At the r²SCAN level, a-Mg0.8Al0.2O1.1 on a SiGe3 substrate (remark: a learned potential made the glass; this method failed its lab check) shows an insulator density of 2.866 g/cm³ and an insulator's optical permittivity of 2.799.

According to r²SCAN, a-Hf0.6Y0.4O1.8 on a Si substrate (remark: a learned potential made the glass; this method failed its lab check) has an insulator density of 7.385 g/cm³ and an insulator's optical permittivity of 3.933.

According to r²SCAN, a-Al0.7B0.3O1.5 on a 4H-SiC substrate (remark: a learned potential made the glass) has an insulator density of 2.509 g/cm³ and an insulator's optical permittivity of 2.416.

According to r²SCAN, a-TbO1.29N0.14 on a Si3Ge substrate (remark: a learned potential made the glass; this method failed its lab check) has an insulator density of 7.722 g/cm³ and an insulator's optical permittivity of 4.111.

At the r²SCAN level, a-PrYO3 on a 4H-SiC substrate (remark: a learned potential made the glass) shows an insulator density of 5.571 g/cm³ and an insulator's optical permittivity of 3.920.

At the r²SCAN level, a-Mg0.6Zr0.4O1.4 on a Ge7Sn substrate (remark: a learned potential made the glass; this method failed its lab check) shows an insulator density of 4.091 g/cm³ and an insulator's optical permittivity of 3.584.

At the r²SCAN level, a-Be0.9Ti0.1O1.1 on a 4H-SiC substrate (remark: a learned potential made the glass) shows an insulator density of 2.535 g/cm³ and an insulator's optical permittivity of 2.956.

At the r²SCAN level, a-Hf0.7Al0.3O1.35N0.34 on a Si substrate (remark: a learned potential made the glass; this method failed its lab check) shows an insulator density of 7.747 g/cm³ and an insulator's optical permittivity of 4.285.

According to r²SCAN, amorphous Hf0.9P0.1O2.05 on monolayer MoS2 (remark: a learned potential made the glass; this method failed its lab check) has an insulator density of 7.890 g/cm³ and an insulator's optical permittivity of 3.759.

According to r²SCAN, a-LaTaO4 on a Si substrate (remark: a learned potential made the glass; this method failed its lab check) has an insulator density of 6.990 g/cm³ and an insulator's optical permittivity of 4.053.

According to r²SCAN, amorphous AlYO3 on Si (remark: a learned potential made the glass; this method failed its lab check) has an insulator density of 4.063 g/cm³ and an insulator's optical permittivity of 3.221.

According to r²SCAN, a-Ge0.8Mg0.2O1.8 on a GaN substrate (remark: a learned potential made the glass) has an insulator density of 3.689 g/cm³ and an insulator's optical permittivity of 2.677.

At the r²SCAN level, amorphous Ge0.7Hf0.3O2 on 4H-SiC (remark: a learned potential made the glass) shows an insulator density of 4.698 g/cm³ and an insulator's optical permittivity of 2.821.

At the r²SCAN level, a-Hf2Y2O7 on an InP substrate (remark: a learned potential made the glass; this method failed its lab check) shows an insulator density of 7.044 g/cm³ and an insulator's optical permittivity of 3.930.

At the r²SCAN level, a-MgO on an InAlAs2 substrate (remark: a learned potential made the glass; this method failed its lab check) shows an insulator density of 2.906 g/cm³ and an insulator's optical permittivity of 2.899.

According to r²SCAN, a-P2O5 on a GaAs substrate (remark: a learned potential made the glass; this method failed its lab check) has an insulator density of 1.923 g/cm³ and an insulator's optical permittivity of 1.993.

According to r²SCAN, amorphous Al0.5Si0.5O1.07N0.46 on Ga2AsP (remark: a learned potential made the glass; this method failed its lab check) has an insulator density of 2.552 g/cm³ and an insulator's optical permittivity of 2.743.

At the r²SCAN level, a-Ga0.8Nd0.2O1.5 on a WSe2 monolayer substrate (remark: a learned potential made the glass; this method failed its lab check) shows an insulator density of 5.314 g/cm³ and an insulator's optical permittivity of 3.449.

At the r²SCAN level, a-Hf0.7Al0.3O1.85 on a GaN substrate (remark: a learned potential made the glass) shows an insulator density of 7.587 g/cm³ and an insulator's optical permittivity of 3.760.

At the r²SCAN level, a-Si0.6Ca0.4O1.6 on a GaN substrate (remark: a learned potential made the glass) shows an insulator density of 2.568 g/cm³ and an insulator's optical permittivity of 2.460.

At the r²SCAN level, a-La0.8Mg0.2O1.4 on a GaN substrate (remark: a learned potential made the glass) shows an insulator density of 5.582 g/cm³ and an insulator's optical permittivity of 3.969.

According to r²SCAN, a-Si0.6Ca0.4O1.6 on a Si3Ge substrate (remark: a learned potential made the glass; this method failed its lab check) has an insulator density of 2.568 g/cm³ and an insulator's optical permittivity of 2.460.

At the r²SCAN level, a-Zr0.9Mg0.1O1.9 on a GaN substrate (remark: a learned potential made the glass) shows an insulator density of 5.199 g/cm³ and an insulator's optical permittivity of 4.479.

At the r²SCAN level, a-Be0.9Ge0.1O1.1 on a 4H-SiC substrate (remark: a learned potential made the glass) shows an insulator density of 2.699 g/cm³ and an insulator's optical permittivity of 2.650.